Compound & Symmetry & Theory & Result \\
\hline
CsCl-type caesium bromide & Pm-3m & r2SCAN+rVV10 & energy spacing of the two uppermost valence bands 0.00 eV \\
SrNi$_2$(PO$_4$)$_2$ & P-1 & r2SCAN+U shifted to the HSE06 gap & static refractive index n(0) 1.73; high-frequency relative permittivity 2.99; index of refraction at 589 nm 1.75; long-wavelength refractive-index anisotropy 0.032; Δn at 589 nm 0.034; Abbe no. 57 \\